1. θ-Al2O3 in C2/m, Hf on Al's site next to N on O's site, charge -1, spin 1/2, on the Al site with 6 O at a mean 1.93 Å and the O site with 4 Al at a mean 1.93 Å, about Cs symmetry, nucleus: Al with 6 O at 1.80 to 1.97 Å, 3.06 Å from the atom with the most spin, mean of 2 alike: DD-PBE0 on HSE06 geometries ²⁷Al quadrupolar coupling constant -4.92 MHz, Voronoi spin population of the atom 0.009 electrons
2. aluminium nitride (AlN), pair made of a B substitutional on Al and a Li substitutional on Al (BAl–LiAl), charge -1, spin 1/2, about C1 symmetry, nucleus: Al with 4 N at 1.88 to 1.93 Å, 4.31 Å from the atom with the most spin: r2SCAN on HSE06 geometries ²⁷Al quadrupolar coupling constant 2.80 MHz, Voronoi spin population of the atom 0.011 electrons